We ran transition-state theory on HSE06-D3(BJ)//r²SCAN+rVV10 on the etch step (*N)SiF3 + CF4(g) → *N(CF3) + SiF4(g) (CF4 breaking the last Si-N back bond; once the site has reacted with 2 HF) on a-Si3N4 with coverages of 4.3 nm⁻² for F and 4.3 nm⁻² for NH (at the Si that starts bonded to F at 1.57, F at 1.58, F at 1.58 and N at 1.67 Å, whose 1.67 Å bond breaks, 1.16 nm² cell) (remark: r2SCAN+rVV10 missed its lab check on barriers; a structure isn't fully relaxed; its edge-sharing tetrahedra may be unusually reactive; its electronic state is in doubt; one patch of a glass that a learned potential made; one site of one small amorphous model; the surface is metastable, as it has a lower form) and found that its common logarithm of the rate in s⁻¹ per empty site for crossing the barrier from the gas at 1 Torr and 25 °C is -62.7, its common logarithm of the rate in s⁻¹ per empty site for crossing the barrier from the gas at 1 Torr and 250 °C is -35.0, its common logarithm of the rate in s⁻¹ per empty site for crossing the barrier from the gas at 1 Torr and 600 °C is -20.1, its log10 of the rate constant in s⁻¹ for reaction from the adsorbed state at 25 °C is -56.6, its log10 of the rate constant in s⁻¹ for reaction from the adsorbed state at 250 °C is -27.5 and its log10 of the rate constant in s⁻¹ for reaction from the adsorbed state at 600 °C is -12.0.

When the reaction Ni(tmeda)* → Ni* + tmeda* on Si-terminated NiSi2(111) precovered with 5.2 Cl per nm² (1.15 nm² cell, tmeda: tetramethylethylenediamine) is calculated with rev-vdW-DF2 (remark: this method missed its lab check on clean surfaces' barriers), the E_TS − E_IS, with the adsorbed reactant as initial state is 0.83 eV, the reverse barrier height, E_b,rev, from products at infinite separation on the surface is 0.71 eV and the ΔE_a,app (covered − clean), with gas-phase reference states is 0.21 eV.

When the gas-phase silylation CrO2Cl2 + SiHCl3 → CrO2(SiCl3)Cl + HCl is calculated with ωB97X-D3(BJ), the bond length r(Cr–Cl) (reactant 1, reacting bond) is 2.11 angstrom, the Mayer bond order of the reacting Cr-Cl bond in the first reactant is 1.05, the Hirshfeld charge of Cr in the first reactant is 0.70 e, the d(H–Si) of the reacting bond in the second reactant is 1.47 angstrom and the MBO of the reacting H–Si bond in reactant 2 is 0.94.

When an O atom (bonded to 4 In; 2.22 Å from the defect) at an O vacancy (charge +2; the missing O was bonded to 2 In and 1 Ga; nearest metals Ga at 2.6 Å, In at 2.6 Å, In at 2.8 Å, In at 3.2 Å and In at 3.4 Å) in amorphous indium-gallium oxide (2:1 In:Ga) is calculated with DFT-r2SCAN (remark: such values missed their lab check; a learned potential made the glass; includes a lasting rearrangement of the glass), the ¹⁷O NMR quadrupolar coupling parameter C_Q is 2.76 MHz and the asymmetry η_Q of the quadrupole coupling tensor is 0.71.

When the ligand-exchange pathway from SiHCl3 + In(CH3)3 to SiHCl2CH3 + In(CH3)2Cl in the gas phase is calculated with r²SCAN-D4//ωB97X-D3(BJ) (remark: not checked against measurements), the ΔH_r(T = 298 K) is -87.6 kJ/mol.

We ran HSE06 on r²SCAN+rVV10 geometries on polar o-ZrO2 co-doped on the cation sublattice with Ba (3.12%) and Mo (3.12%) (stress-free, one quasi-random Zr30BaMoO64 cell, uniform polarization reversal with the polar and spacer layers swapping roles) and found that its calculated band gap (at the transition state) is 3.37 eV.

We ran RPBE//r²SCAN+rVV10 on the etch step (*NH)2(*O)Si(OH) + HF(g) + HF(g) → (*NH)2(*O)SiF + HF(g) + H2O(g) (HF replacing OH, with a second HF as the proton's relay) on a-Si2N2O slab carrying 1.7 NH2, 3.4 OH and 3.4 NH per nm² of surface (at the Si that starts bonded to O at 1.62, O at 1.66, N at 1.70 and N at 1.73 Å, whose 1.62 Å bond breaks, 1.18 nm² cell) (remark: r2SCAN+rVV10 missed its lab check on barriers; a higher saddle may lie on the way; its edge-sharing tetrahedra may be unusually reactive; one patch of a glass that a learned potential made; one site of one small amorphous model; the saddle covers only a later part of the step; the surface is metastable, as it has a lower form) and found that its barrier height ΔE‡ above the adsorbed pre-reaction complex is 1.48 eV and its ΔE_TS vs. isolated reactants is 0.51 eV.

When a Zn atom (bonded to 3 O and 1 H; to 4 O without the defect; 1.75 Å from the defect) at an O vacancy holding one H (charge +1; as H on metal; the missing O was bonded to 1 Ga and 2 Zn; nearest metals Ga at 1.8 Å, Zn at 1.9 Å, Zn at 2.6 Å, Zn at 3.4 Å and Ga at 3.4 Å) in amorphous gallium-zinc oxide (1:2 Ga:Zn) is calculated with HSE06 on r²SCAN geometries (remark: such values missed their lab check; a learned potential made the glass), the ⁶⁷Zn C_Q is -11.8 MHz.

When adsorption structure of HfI4 on bare, non-hydroxylated m-HfO2(-111) (coverage 0.76 per nm², intact) is calculated with r²SCAN+rVV10 (remark: not checked against measurements), the adsorbate binding energy E_b (more negative = stronger binding) is -3.89 eV.

When the reaction Mo(acac)3* → Mo(CH3C(O)CC(CH3)O)(acac)2* + H* on Mo(110) predosed with 3.4 C2H5 per nm² (1.75 nm² cell, acac: acetylacetonate) is calculated with harmonic transition-state theory on RPBE//rev-vdW-DF2 (remark: may be too fast, as any rise to the separated fragments isn't counted), the log10 of the reactive sticking coefficient at 300 °C, neglecting site blocking by the layer is -30.9.

We ran HSE06//r²SCAN+rVV10 on the reaction S(g) → S(surface) on clean p(2×2)-reconstructed Ge(100) surface with asymmetric (buckled) dimers after uptake of 3.1 S atoms/nm² (1.28 nm² cell) (remark: r2SCAN+rVV10 missed its lab check on metals; a rebuilt layer, which a real surface needn't reach) and found that its average reaction energy from zero to this coverage is -3.93 eV.

We ran DFT-r2SCAN on an O atom (bonded to 1 In, 1 Ga and 1 Zn; 3.02 Å from the defect) at interstitial H (charge +1; as a hydroxyl; nearest metals Zn at 2.4 Å, In at 2.5 Å, Zn at 2.7 Å, In at 2.7 Å and Ga at 3.0 Å) in amorphous In-Ga-Zn-O (In:Ga:Zn = 2:1:3) (remark: such values missed their lab check; a learned potential made the glass; includes a lasting rearrangement of the glass) and found that its ¹⁷O NMR quadrupolar coupling parameter C_Q is 5.06 MHz and its asymmetry η_Q of the quadrupole coupling tensor is 0.32.

We ran r²SCAN + one-dimensional multiphonon theory with HSE06 coupling on Ge on Ga's site next to Mn on Ga's site in wurtzite GaN in P63mc (net spin 4 μB at charge +1 and 5 μB at charge 0) (remark: other routes probably dominate; such values missed their lab check badly, and real capture can be far faster) and found that its direct multiphonon-emission cross section for conduction-band electron capture at 300 K, q = +1 is 1e-17 cm².

We ran transition-state theory on RPBE with rev-vdW-DF2's prefactor on a lone chromium adatom on otherwise adsorbate-free β-Mo2N(001) (remark: the same calculation in r2SCAN+rVV10 missed its lab check on barriers) and found that its jump rate per path along the easiest diffusion direction at 25 °C is 24000 s⁻¹, its jump rate per path along the easiest diffusion direction at 100 °C is 990000 s⁻¹, its jump rate per path along the easiest diffusion direction at 250 °C is 6.8e+07 s⁻¹ and its jump rate per path along the easiest diffusion direction at 400 °C is 7e+08 s⁻¹.

We ran LC-ωPBE-D3(BJ)/SMD//B3LYP-D4 on the aqueous cleavage of the Ge-Ge bond of Ge(GeH3)3-GeH3 (a cluster model of germanium) by water (helped by H3PO4) (3 further explicit waters, etchant at 1 mol/L, direct path with no adduct) (remark: this method missed its lab check) and found that its relative Gibbs energy of the pre-reactive complex (25 °C, separated reactants as zero) is 23.0 kJ/mol, its G(TS1) − G(separated reactants) for Ge-O formation and Ge-Ge cleavage at 25 °C is 189.7 kJ/mol and its relative Gibbs energy ΔG of the intermediate (bond cleaved, incoming group bound to the central atom, 25 °C, separated reactants as zero) is 181.4 kJ/mol.

We ran ωB97M-V/C-PCM//B3LYP-D4 on the H2F3⁻-induced splitting of the Si–N bond of the water-solvated silicon nitride cluster Si(NH2)2(OH)-N(SiH3)2 (3 further explicit waters, etchant at 1 mol/L, associative path) (remark: this method missed its lab check; in ωB97M-V/SMD it lies below a neighboring minimum, so is no barrier from that side) and found that its G(TS4) − G(separated reactants) for H transfer at 25 °C is 3.6 kJ/mol and its relative Gibbs energy of TS5 (H transfer, 25 °C, separated reactants = 0) is 13.1 kJ/mol.

When interstitial copper (Cu_i) diffusion in zircon (ZrSiO4) (path: the lowest for long-range travel along one line, charge +2) is calculated with DFT-r2SCAN (remark: the supercell may bias an open shell's anisotropy; not checked against measurements), the dE_m/dε for in-plane biaxial strain, (001) plane (ε > 0 in tension) is -25 meV/% and the change in migration barrier per unit tensile strain, uniaxial stress along [100] is -12 meV/%.

We ran DFT-HSE06 on near-interfacial O_i defect in an a-Al2O3/a-InGa3Zn2O8 stack (1.9 Å into the amorphous InGa3Zn2O8 from interface 1, bonded to 2 Ga + 1 Zn at charge +1, bonded to 1 Ga + 1 In + 1 Zn at charge -2) (remark: one site in one model; the defect moves or rebonds away from this site) and found that its total spin magnetization in charge state 0 is 0.00 Bohr magnetons, its d(O–Ga), shortest bond of the O atom, q = 0 is 1.841 angstrom and its intrinsic atomic orbital charge, O atom, q = 0 is -0.92 e.

When HF-induced rupture of the Zn–O bond of Zn(OH)(H2O)2–OIn(OH)2(H2O) in aqueous medium (cluster representing an oxide of In, Ga, Zn or Sn, like IGZO or ITO) (3 further explicit waters, etchant at 1 mol/L, a path on which the metal first binds the new group) is calculated with ωB97M-V/SMD//B3LYP-D4 (remark: this method missed its lab check; the change with temperature is unreliable; the metal has fewer neighbors than in many solids, so may react far more easily than its film; the metal may hold too few waters; ωB97M-V's barriers on metals are below measured ones; forms with a further bridge, which can be much lower, were left out), the ΔG‡ at 80 °C (maximum rise in G from the reactants or any prior minimum) is 36.4 kJ/mol.

When an O atom (bonded to 2 In and 2 Zn; to 1 In and 2 Zn without the defect; 2.86 Å from the defect) at interstitial H (charge -1; as H on metal; nearest metals In at 1.8 Å, In at 1.9 Å, Zn at 2.9 Å, Zn at 3.0 Å and Zn at 3.2 Å) in amorphous indium-zinc oxide (1:1 In:Zn) is calculated with DFT-r2SCAN (remark: such values missed their lab check; a learned potential made the glass; usually not the lowest form at this charge), the ¹⁷O NMR quadrupolar coupling parameter C_Q is -1.26 MHz and the asymmetry η_Q of the quadrupole coupling tensor is 0.58.

When CH3O adsorbate on Ru(0001) predosed with 1.3 cod per square nanometre (1.59 nm² cell, cod: 1,5-cyclooctadiene) is calculated with r²SCAN+rVV10//rev-vdW-DF2 (remark: the same calculation in rev-vdW-DF2 missed its lab check on clean surfaces), the formation energy w.r.t. CH4(g) + H2O(g) + H2(g) is 0.46 eV.

We ran r²SCAN+rVV10 on a loss peak (mostly the Ge-H stretch of GeH bonded to three Si) in the infrared difference spectrum (after less before, reacting groups only, field normal to the surface, 20 cm-1 line width) of the step H* + H* → H2(g) (at two top atoms that face each other across a trough (Ge-H and Ge-H)) on Si(110) covered with adsorbed H (1.3 nm² cell) (remark: the product may have lower forms) and found that its harmonic vibrational wavenumber ν̃ is 2068 cm^-1.

We ran HSE06 on r²SCAN geometries on an O atom (bonded to 2 In and 2 Zn; 3.32 Å from the defect) at an O vacancy holding one H (charge +1; as H on metal; the missing O was bonded to 4 Zn; nearest metals Zn at 1.9 Å, Zn at 2.0 Å, Zn at 2.2 Å, Zn at 2.3 Å and Zn at 2.7 Å) in amorphous indium-zinc oxide (1:5 In:Zn) (remark: such values missed their lab check; a learned potential made the glass) and found that its ¹⁷O NMR quadrupolar coupling parameter C_Q is -2.71 MHz.

When ruthenium on the zirconium site in monoclinic zirconium dioxide (charge +2, spin 1, about C1 symmetry, nucleus: Zr with 7 O at 2.04 to 2.27 Å, 3.45 Å from the atom with the most spin) is calculated with PBEsol on HSE06 geometries (remark: not checked against measurements; the ground state is unsure), the quadrupole interaction constant eQV_zz/h for zirconium-91 is -27.4 MHz.